Simulation summary

At the r²SCAN level, Ru substituting for Fe (site 1 of 6) in Fe6Pt2PdNi (P4mm) (8.33% Ru) shows a density of states within about 0.4 eV of the Fermi level of 0.721 states/eV per atom, a spin polarisation near the Fermi level of -51.83 %, a net spin moment of the cell of 39.02 μB and a largest spin moment on one atom of 3.306 μB.
At the HSE06 level, a neutral magnesium vacancy (next to 5 Mg and 3 Pt) in Mg5Pt2 (P-1) (28-atom supercell) shows a density of states within about 0.4 eV of the Fermi level of 0.309 states/eV per atom.